Calculated properties

crystal & symmetry & system & method & remark & relative energy vs. the Cm ordering with 29% heteroatomic pairs [meV atom⁻¹] \\
\hline
ordered ScIn0.5Ga0.5O3 & Cm & Cm-ordered, unlike-pair fraction 57% & vdW-DF-cx & doubtful: it includes the strain energy of another functional's geometry & -4.965 \\